DFT (PBEsol) predicts that Ta$_{2}$AlC MAX phase (after r2SCAN structural relaxation) has a Sharvin conductance per unit area through the (0001) plane of 0.253 ×10¹⁵ S/m², a Sharvin conductance per unit area through the (10-10) plane of 0.656 ×10¹⁵ S/m², a Sharvin conductance per unit area through the (11-20) plane of 0.669 ×10¹⁵ S/m² and a Sharvin conductance per unit area through the (10-11) plane of 0.649 ×10¹⁵ S/m².
CCSD(T)//ωB97X-D3(BJ) predicts that gas-phase CH$_{3}$⁺ formation via e⁻ + AcOH → HOCO + CH$_{3}$⁺ + 2e⁻ (parent molecule: acetic acid) has a 0 K thermochemical limit for the reaction of 13.85 eV.